r²SCAN run on Sr5Ga2Sn5 (space group C2/m) finished: bare conduction-electron plasma energy Ep = 2.72 eV, minimum principal-axis bare plasma energy ħω_p,min = 1.15 eV, lowest plasmon excitation energy = 11.55 eV, −Re(ε)/Im(ε) at a wavelength of 633 nm = 0.01, solar absorptance of an opaque sample = 50 %, visible light transmission (VLT) through a 10 nm film = 30 %
r²SCAN run on Nb2CoB2 (space group Immm) finished: bare conduction-electron plasma energy Ep = 3.10 eV, lowest plasmon excitation energy = 22.27 eV, solar absorptance of an opaque sample = 42 %, visible light transmission (VLT) through a 10 nm film = 22 %, avg. Im ε_inter for λ from 800 to 2500 nm = 51
r²SCAN run on Gd2Co2Hg (space group Cmmm) finished: bare conduction-electron plasma energy Ep = 4.08 eV, minimum principal-axis bare plasma energy ħω_p,min = 3.59 eV, lowest plasmon excitation energy = 12.92 eV, solar absorptance of an opaque sample = 43 %, visible light transmission (VLT) through a 10 nm film = 27 %, spectral width of the hyperbolic regime = 0.00 eV
r²SCAN run on Ru2Ga (space group I4/mmm) finished: bare conduction-electron plasma energy Ep = 4.83 eV, minimum principal-axis bare plasma energy ħω_p,min = 4.27 eV, lowest plasmon excitation energy = 14.60 eV, solar absorptance of an opaque sample = 37 %, visible light transmission (VLT) through a 10 nm film = 13 %, spectral width of the hyperbolic regime = 0.00 eV
r²SCAN run on YZrRh2 (space group P4/mmm) finished: bare conduction-electron plasma energy Ep = 5.10 eV, minimum principal-axis bare plasma energy ħω_p,min = 4.88 eV, lowest plasmon excitation energy = 11.29 eV, −Re(ε)/Im(ε) at a wavelength of 633 nm = 0.12, solar absorptance of an opaque sample = 44 %, visible light transmission (VLT) through a 10 nm film = 38 %
r²SCAN run on Zr4C2SbTe (space group P-6m2) finished: bare conduction-electron plasma energy Ep = 3.70 eV, minimum principal-axis bare plasma energy ħω_p,min = 2.76 eV, lowest plasmon excitation energy = 18.35 eV, −Re(ε)/Im(ε) at a wavelength of 633 nm = 0.12, solar absorptance of an opaque sample = 47 %, visible light transmission (VLT) through a 10 nm film = 36 %
r²SCAN run on Ag5Au3 (space group I-4m2) finished: bare conduction-electron plasma energy Ep = 8.00 eV, minimum principal-axis bare plasma energy ħω_p,min = 7.87 eV, −Re(ε)/Im(ε) at a wavelength of 633 nm = 7.7, solar absorptance of an opaque sample = 14 %, visible light transmission (VLT) through a 10 nm film = 62 %, spectral width of the hyperbolic regime = 0.00 eV
r²SCAN run on Ca2NiZn3Ge4 (space group P-4m2) finished: bare conduction-electron plasma energy Ep = 4.87 eV, minimum principal-axis bare plasma energy ħω_p,min = 3.71 eV, lowest plasmon excitation energy = 14.37 eV, solar absorptance of an opaque sample = 39 %, visible light transmission (VLT) through a 10 nm film = 28 %, spectral width of the hyperbolic regime = 0.38 eV
r²SCAN run on Ba2Zn3Al5 (space group P-4m2) finished: bare conduction-electron plasma energy Ep = 4.44 eV, minimum principal-axis bare plasma energy ħω_p,min = 3.65 eV, lowest plasmon excitation energy = 11.47 eV, −Re(ε)/Im(ε) at a wavelength of 633 nm = 0.13, solar absorptance of an opaque sample = 39 %, visible light transmission (VLT) through a 10 nm film = 20 %
r²SCAN+rVV10 run on BaEuPBr (space group R3m) finished: bare conduction-electron plasma energy Ep = 0.61 eV, minimum principal-axis bare plasma energy ħω_p,min = 0.54 eV, lowest plasmon excitation energy = 11.65 eV, solar absorptance of an opaque sample = 80 %, visible light transmission (VLT) through a 10 nm film = 70 %, spectral width of the hyperbolic regime = 0.00 eV
r²SCAN run on NbRhP2 (space group Pnma) finished: bare conduction-electron plasma energy Ep = 3.44 eV, minimum principal-axis bare plasma energy ħω_p,min = 2.73 eV, lowest plasmon excitation energy = 21.19 eV, solar absorptance of an opaque sample = 48 %, visible light transmission (VLT) through a 10 nm film = 26 %, spectral width of the hyperbolic regime = 0.00 eV
r²SCAN run on CaPdSn4 (space group Cmmm) finished: bare conduction-electron plasma energy Ep = 4.98 eV, minimum principal-axis bare plasma energy ħω_p,min = 3.01 eV, lowest plasmon excitation energy = 12.83 eV, −Re(ε)/Im(ε) at a wavelength of 633 nm = 0.62, solar absorptance of an opaque sample = 31 %, visible light transmission (VLT) through a 10 nm film = 23 %